Task: estimate the PBEsol on HSE06 geometries result for a substitutional zinc impurity at the indium site adjacent to a substitutional zinc impurity at the indium site in cubic In2O3 (charge -1, spin 1/2, on the In site with 6 O at a mean 2.18 Å and the In site with 6 O at a mean 2.19 Å, about C1 symmetry, nucleus: In with 6 O at 2.15 to 2.26 Å, 4.06 Å from the atom with the most spin) (remark: this charge is never the stable one).
Answer: quadrupole coupling eQVzz/h of ¹¹⁵In -113 MHz and net spin on the atom (in its Voronoi cell) -0.001 electrons